Ge3As4 (P63/m) by DFT-PBE (remark: doubtful) => formation energy 0.19 eV per atom
Ba3NiO4F (I4/mcm) by PBE+U => formation energy -2.65 eV per atom